{"compound": "α-cristobalite SiO2(101) with 4.9 single silanols per nm²", "system": "reaction O-H* + TiCp(NMe2)3 → O-Ti(C5H5)(NMe2)2* + HNMe2 (first ligand exchange), 1.63 nm² cell", "method": "HSE06-D3(BJ)//r2SCAN+rVV10 with a ωB97M-V cluster correction", "remark": "r2SCAN+rVV10 missed its lab check on barriers; a barrierless path may exist; a higher saddle may lie on the way; includes a rearrangement after desorption; the saddle covers only a later part of the step", "overall E_a (max. rise from any state to a later state, incl. desorption) [eV]": 0.25}
{"compound": "InF3(01-12)", "system": "ligand transfer F* + SiBr4 → Br* + SiFBr3, which hands Br to a top In atom (originally bonded to 6 F), 1.17 nm² cell", "method": "rev-vdW-DF2//r2SCAN+rVV10", "remark": "r2SCAN+rVV10 missed its lab check on barriers; a more strongly bound state lies off this path", "overall activation barrier including product desorption (maximum energy increase from any state to a subsequent one) [eV]": 0.28}
{"compound": "(010)-oriented β-Ga2O3 with a hydroxylated surface, 5.8 terminal and 5.8 bridge-bonded OH per nm²", "system": "reaction O-H* + In(NMe2)3 → O-In(NMe2)2* + HNMe2 (first ligand exchange), 1.37 nm² cell", "method": "RPBE//r2SCAN+rVV10", "remark": "r2SCAN+rVV10 missed its lab check on barriers; a barrierless path may exist; a more strongly bound state lies off this path; the path ends above the lowest product, and the step's own rise may be far lower", "effective energy barrier including the desorption step (largest climb from any state to any later state) [eV]": 0.07}
{"compound": "hydroxylated monoclinic HfO2(001), with 7.6 bridging OH per nm²", "system": "etch step *Hf + *OH + HF(g) + NH3(g) → *Hf-F + H2O(g) + NH3(g) (HF turning OH into H2O, with NH3 as the proton's relay), 1.06 nm² cell", "method": "HSE06-D3(BJ)//r2SCAN+rVV10", "remark": "not checked against measurements; a barrierless path may exist; a better way to the gas may need less; a higher saddle may lie on the way; the saddle covers only a later part of the step", "overall activation barrier including product desorption (maximum energy increase from any state to a subsequent one) [eV]": 2.30}
{"compound": "Ti(0001) + 3.4 Cl nm⁻² (terrace)", "system": "etch step *TiCl2 + *Cl → TiCl3(g) (the Ti is an adatom, and takes Cl from the terrace), 1.19 nm² cell", "method": "r2SCAN+rVV10", "remark": "not checked against measurements; r2SCAN+rVV10's magnetism here may be an artefact; the open-shell product is less sure", "overall activation barrier including product desorption (maximum energy increase from any state to a subsequent one) [eV]": 5.03}
{"compound": "H diffusion into the stepped Ru(10-15) surface", "system": "the most weakly bound atom of an adsorbed layer of 9.9 H atoms/nm² (10 per cell), with the others left on the surface, from its most stable site on the surface to that up to 2.15 Å deep", "method": "rev-vdW-DF2", "remark": "not checked against measurements", "ZPE-uncorrected overall barrier [eV]": 1.14, "ZPE-corrected barrier minus uncorrected barrier [eV]": 0.05, "pre-exponential factor k_0 of the rate coefficient at 300 °C [s⁻¹]": 8.2e+12}
{"compound": "outward hopping of atomic N at the W(100) facet", "system": "1.2 N atoms/nm², from its most stable site 2.15 to 4.3 Å deep to that up to 2.15 Å deep", "method": "BEEF-vdW on rescaled rev-vdW-DF2 geometries", "remark": "the same calculation in rev-vdW-DF2 missed its lab check", "ZPE-uncorrected overall barrier [eV]": 0.79}
{"compound": "H diffusion toward the bulk at the Si-terminated PtSi(011) surface", "system": "axes b < a < c, the most weakly bound atom of an adsorbed layer of 10.1 H atoms/nm² (8 per cell), with the others left on the surface, from its most stable site on the surface to that up to 2.37 Å deep", "method": "RPBE on rescaled rev-vdW-DF2 geometries", "remark": "not checked against measurements; metastable, as a structure with two adatoms bonded lies lower", "ZPE-uncorrected overall barrier [eV]": 1.32}